MoSi2 (I4/mmm), C11b phase, under uniaxial tensile stress along [001] by DFT-r2SCAN (remark: past the first instability in r2SCAN) => interatomic distance of the most elongated Mo-Si neighbor pair at 10% strain in tension 2.921 angstrom, interatomic distance of the most elongated Mo-Si neighbor pair at 12.5% strain in tension 3.005 angstrom, interatomic distance of the most elongated Mo-Si neighbor pair at 15% strain in tension 3.091 angstrom, interatomic distance of the most elongated Mo-Si neighbor pair at 17.5% strain in tension 3.181 angstrom, interatomic distance of the most elongated Mo-Si neighbor pair at 20% strain in tension 3.274 angstrom, interatomic distance of the most elongated Mo-Si neighbor pair at 22.5% strain in tension 3.373 angstrom